* zinc-blende gallium arsenide, Al interstitial, net charge +1 per defect, number density 1 x 10^20/cm^3, scattering by free charge carriers excluded: PBEsol (partly with r²SCAN force constants) + T-matrix and Boltzmann transport (remark: the same calculation in r2SCAN missed its lab check on dopants that give free carriers; the defect's scattering is probably a little low) 200 K lattice thermal conductivity 29.6 W/m·K, 400 K lattice thermal conductivity 16.5 W/m·K, 600 K lattice thermal conductivity 11.5 W/m·K